Calculated properties

Crystal & Space group & Theory & D(E) averaged from about 0.2 eV below to about 0.2 eV above E$_F$ [states/eV per atom] \\
\hline
PtNiGe & P4/nmm & AM05 & 0.156 \\